We ran GGA-PBEsol on Al2BP2As [I-4m2] (remark: doubtful) and found that its static dielectric constant is 12.

When LaMoN3 [Pmc2_1, no. 26] (-1.6% uniaxial deformation along [010]) is calculated with r²SCAN (remark: without LO-TO splitting), the highest zone-center phonon is 937 cm-1.

We ran DFT-LDA on LaYPt2B2N2 [P4mm] and found that its volume is 13 Å³/atom.

We ran GGA-PBEsol on BaBiPO6 [P312, no. 149] and found that its elastic constant C33 is 122.0 GPa, its elastic constant C44 is 35.08 GPa, its Poisson's ratio (Hill average) is 0.320, its longitudinal speed of sound in a polycrystal is 5.078 km/s, its transverse speed of sound in a polycrystal is 2.611 km/s and its elastic Debye temperature is 356.9 K.

We ran LDA (VWN) on CsRbKBi [F-43m, no. 216] and found that its calculated band gap is 0.2 eV.

We ran GGA-PBEsol on CoPdGe4 [R-3m, no. 166] (under biaxial strain of -3% in the (0001) plane) (remark: doubtful) and found that its energy relative to the unstrained cell is 7.975 meV/atom.

When Pb3Zn2S5 [R3m, no. 160] is calculated with r2SCAN+rVV10, the formation energy is -0.8 eV/atom.

When Sc2InN3 [Immm, no. 71] is calculated with PET-OMAD-S (machine-learned potential), the volume is 12 Å³/atom.

When Bi2Ge2O7 [C2/m] is calculated with HSE, the volume is 15 Å³/atom.

We ran GGA-PBEsol on Co3CuAl2 [P4mm, no. 99] (+3% biaxial strain parallel to (001), zero out-of-plane strain) and found that its lowest optical phonon at the zone centre (negative if imaginary) is 128.2 cm⁻¹.

We ran GGA-PBEsol on Ca2P [I4_1/amd, no. 141] and found that its formation energy is -0.9 eV/atom.

When LuRuSn [P4/nmm, no. 129] is calculated with GGA-PBEsol, the resistivity times mean free path, ρλ (in the basal plane) is 14.76 10⁻¹⁶ Ω m², the resistivity times mean free path, ρλ (along c) is 23.16 10⁻¹⁶ Ω m² and the Poisson's ratio (Hill average) is 0.348.